Computed values

crystal	system	functional	remark	adiabatic electron affinity (EA_a) [eV]	vertical detachment energy of the anion [eV]
gaseous TaCl4	name: tantalum tetrachloride	PBE0-D3(BJ)//ωB97X-D3(BJ)	not checked against measurements; a ground state's spin is unsure	1.79	2.29
gaseous WO2H	name: hydridodioxotungsten	r²SCAN-D4//ωB97X-D3(BJ)	not checked against measurements; a ground state's spin is unsure	2.05	2.51